Computed values

ZnGaAsS (R3m), (11-20) surface, 13.7 Å film by HSE06 → ⟨d_NN⟩ 2.357 Å, height difference between the highest and lowest nuclei in the film 12.50 Å, minimum interatomic distance 2.271 Å
Ba₃Cu₂O₅(010) (Immm, no. 71), film thickness 4.0 Å by r²SCAN → ⟨d_NN⟩ 2.097 Å, height difference between the highest and lowest nuclei in the film 3.646 Å, minimum interatomic distance 1.881 Å